Crystal; Space group; Case; Method; Remark; Result
Sn2GeSi; R3m; -; DFT (PBE); without LO-TO splitting; highest Γ-point phonon frequency 317 cm^-1
rocksalt europium sulphide; -; -; DFT (PBE); -; "density of states N(E) averaged over approximately EF ± 0.4 eV 0.883 states/eV per atom; spin polarization near EF 81.53 %; largest atomic spin magnetic moment 6.564 μ_B"
Zn4SnGeSi2N8; P1; -; DFT (PBE); -; V/N 11.6 Å³/atom
AlInSc2N4; Pmmm; -; DFT (PBE); -; "crystal density 5.324 g cm⁻³; average nearest-neighbor distance 2.172 Å; cell length a 3.132 Å; cell length b 4.519 Å; c 6.342 Å; mean bond length at the Sc site for 6-fold coordination 2.240 Å"
chromium orthoniobate; I-4m2; -; r2SCAN meta-GGA; -; "density of states N(E) averaged over approximately EF ± 0.4 eV 0.037 states/eV per atom; spin polarization near EF 80.62 %; largest atomic spin magnetic moment 2.851 μ_B"
GaIn2SeS3; P3m1; two-dimensional crystal, 2 layers; PBEsol+D3(BJ); -; density of states N(E) averaged over approximately EF ± 0.2 eV 0.411 states/eV per atom
InSc5N6; P2/m; neutral In-on-Sc antisite defect (site 2 of 3), 24-atom cell, from the pure elements; rev-vdW-DF2; doubtful: it includes the strain energy of another functional's geometry; defect formation enthalpy ΔHf 5.00 eV
SnTaS4; P2/m; two-dimensional crystal, 1 layer; r2SCAN+D3(BJ)-ATM; -; ΔHf -0.81 eV per atom